compound, functional, remark, Em(Zn_Ru–V_Ru) along [0001] [eV], Em(Zn_Ru–V_Ru) along [5-720] [eV], Em of the Zn interstitial/interstitialcy along [0001] [eV], Em of the Zn interstitial/interstitialcy along [5-720] [eV]
Zn diffusion along the Σ13 (31-40)[0001] symmetric tilt grain boundary in hcp Ru, r2SCAN, this method missed its lab check, 1.70, 1.66, 1.30, 1.98